When Pt substituting for Cu in orthorhombic CuGeO3 in Pmma (1 in 6) is calculated with TM (remark: not the ground state), the total spin magnetic moment of the cell is 5 μ_B and the maximum site-projected spin moment is 0.674 μ_B.